Computed values

1. orthorhombic Sr3SnOSe4 (Cmc21): r2SCAN magnetic moment per atom 0.00 Bohr magnetons per atom
2. triclinic CuNb2Br2F12 (P-1): rev-vdW-DF2 magnetic moment per atom 0.00 Bohr magnetons per atom
3. orthorhombic SnWO5 (Cmcm): r2SCAN+rVV10 magnetic moment per atom 0.00 Bohr magnetons per atom
4. tetragonal yttrium sesquioxide (P42/mcm): r2SCAN magnetic moment per atom 0.00 Bohr magnetons per atom